Computed values

Crystal	Symmetry	Method	Remark	Result
tetragonal YRh₂In	P4/mmm, #123	r2SCAN meta-GGA	-	interband ε2 (0.5 eV) 55; interband ε2 (0.75 eV) 41; interband ε2 (1 eV) 32; interband ε2 (1.25 eV) 26; interband ε2 (1.5 eV) 24; interband ε2 (2 eV) 14
Ba6Zn2Ga	Fmmm	r²SCAN+rVV10	metallic, and in good metals electrons carry most of the heat	bulk over shear modulus 1.64; longitudinal sound speed 2.54 km/s; transverse sound speed 1.47 km/s; mean sound speed 1.64 km/s; Debye temperature 139 K; minimum lattice thermal conductivity 0.25 W/(m K)